Calculated properties

Compound; Case; Method; Remark; Result
gas-phase dissociative ionization e⁻ + Zn(acac)2 → Zn(acac) + acac⁺ (rearranged) + 2 e⁻; acac: acetylacetonato; B2GP-PLYP-D3(BJ)//ωB97X-D3(BJ); not checked against measurements; thermochemical threshold energy at 0 K 12.71 eV
bare Mo(110); "reaction C4H10O3P* + H2O → BuPO3H2 + OH* at a full inhibitor layer of butylphosphonic acid (bound by BuPO3H2 → PC4H10O3* + ½ H2; 5.9 per nm²), 1.54 nm² cell, gas at 10 Pa"; transition-state theory on rev-vdW-DF2//r2SCAN+rVV10; "r2SCAN+rVV10 missed its lab check on layers' densities and losses; a higher saddle may lie on the way"; "log10 of the reverse rate constant in s⁻¹ (250 °C) 12.4; log10 of the reaction probability per collision (250 °C) -11.1"
SiHCl3 adsorbed on Ni(111); -; RPBE//rev-vdW-DF2; "the same calculation in rev-vdW-DF2 missed its lab check; some starts fell apart, so it may be short-lived"; "adsorption energy (negative if bound) 0.34 eV; formation energy (against HCl(g), SiH4(g) and H2(g)) -1.80 eV"
the reaction CH3C(C)CHC(CH2)CH3* → CH3C(C)CHC(CH)CH3* + H* on Ru(0001); -; harmonic transition-state theory on rev-vdW-DF2; this method missed its lab check on barriers; "log10 of the forward rate constant in s⁻¹ (200 °C) 10.9; log10 of the forward rate constant in s⁻¹ (300 °C) 11.3; log10 of the forward rate constant in s⁻¹ (400 °C) 11.6; log10 of the backward rate constant in s⁻¹ (300 °C, per site at unit coverages) 5.8"
one titanium atom on an unsupported, defect-free monolayer of 1H-MoTe₂; -; rev-vdW-DF2 on r2SCAN+rVV10 geometries; the same calculation in r2SCAN+rVV10 missed its lab check; "binding energy (at its deepest site, against the free atom, positive if bound) 4.78 eV; energy relative to the free atom (at the transition state for passing through) -1.59 eV"
GaMe3 adsorbed on Ge(100)-(2×1), with one Cl on each dimer atom; coverage 0.78 per nm², reacted: split into GaC2H6Cl (with Cl from the surface, unbound) and CH3 (on Ge), 1 Ga-C bond opened; RPBE-D3//r2SCAN+rVV10; "not checked against measurements; other products may be lower"; reactive adsorption energy from the gas (negative if exothermic) -1.09 eV
SiMe4 adsorbed on bare C54-TiSi2(001); 0.64 intact molecules per nm²; optB88-vdW; "not checked against measurements; the thin slab distorts; the surface is metastable, as it has a lower form"; adsorption energy (negative if bound) -0.73 eV
isolated neutral Cr–Zr atom pair; pair energy minus the sum of the isolated-atom energies, lowest state found; scalar-relativistic r2SCAN; "not checked against measurements; r2SCAN's free Zr atom has a configuration that isn't the lowest in CCSD(T)"; "interaction energy (0.9 Å apart) 171.9 eV; interaction energy (1 Å apart) 100.8 eV; interaction energy (1.1 Å apart) 59.63 eV; interaction energy (1.2 Å apart) 34.85 eV; interaction energy (1.3 Å apart) 19.70 eV; interaction energy (1.4 Å apart) 10.58 eV"
amorphous HfO2 with 6.7 OH per nm²; reaction OH* + toluidine → C7H8N* + H2O (toluidine = p-toluidine), 1.19 nm² cell; r2SCAN+rVV10; "not checked against measurements; one patch of a glass that a learned potential made"; "reaction energy (from the separated reactants to the adsorbed products) -0.44 eV; reaction energy (from the separated reactants to the separated products) 0.52 eV; reaction energy (from the separated reactants to the separated products, with the surface annealed) 0.21 eV; desorption energy of the gaseous product 0.96 eV"
gaseous Si(NEt2)(OMe)2⁺; cation of: (diethylamido)dimethoxosilicon; ωB97M-V//ωB97X-D3(BJ); -; ground-state spin multiplicity 1
amorphous SiOCN with 11 at.% H (Si₄₀O₄₀N₁₈C₁₀H₁₄ model); reaction Si-N + HF → Si-F + H-N of one molecule with one Si-N bond, at one 1.73 Å bond picked for a low transition state, with the attacked Si bonded to 2 O, 1 N and 1 C, and the leaving N to 3 Si at angles of 107° and 135° to the bond, at the transition state; r2SCAN+rVV10; "the glass is a bond-switching model; the highest of 2 saddles; the attacked bond doesn't fully break"; "Bader charge of the attacked Si 3.09 e; Bader charge of the leaving N -2.04 e; Bader charge of the molecule's F -0.86 e; Bader charge of the transferred H 0.49 e"
amorphous mixed oxide of indium, gallium and zinc in the atomic proportions 4:1:1; "O atom (bonded to 1 In, 1 Ga and 2 Zn; 3.80 Å from the defect) at an O vacancy holding one H (charge +1; as H on metal; the missing O was bonded to 2 In, 1 Ga and 1 Zn; nearest metals In at 2.1 Å, Ga at 2.1 Å, In at 2.2 Å, Zn at 2.4 Å and Zn at 3.4 Å)"; LAK on r2SCAN geometries; "such values missed their lab check; a learned potential made the glass"; quadrupole coupling C_Q of ¹⁷O 2.22 MHz
gaseous AlEt3; name: triethylaluminium; ωB97X-D3(BJ); -; zero-point energy 5.287 eV
surface-bound TaBr₃ on silicon-terminated TaSi₂(10-12); -; r2SCAN+rVV10//rev-vdW-DF2; "the same calculation in rev-vdW-DF2 missed its lab check on binding energies; the surface itself rearranges"; "harmonic free energy of adsorption at 10 Pa (200 °C) -3.21 eV; harmonic free energy of adsorption at 10 Pa (300 °C) -2.90 eV; harmonic free energy of adsorption at 10 Pa (400 °C) -2.60 eV"
the reaction W(CH3C(CH2)(CH3)N)((CH3)3CN)(N(CH3)2)2* → W((CH3)3CN)(N(CH3)2)2* + CH3C(CH2)(CH3)N* on Si-terminated tetragonal WSi2(112); -; optB88-vdW//rev-vdW-DF2; this method puts whole depositions too far uphill; reaction energy (each species adsorbed separately) -0.96 eV
3-atom tin cluster on the bare (001) face of β-Mo₂N; lowest-lying isomer found, unreacted with the support; PBEsol; the same calculation in r2SCAN+rVV10 missed its lab check; "binding energy per atom against isolated adatoms (positive if bound) -0.17 eV; energy to detach one atom as an isolated adatom 0.14 eV"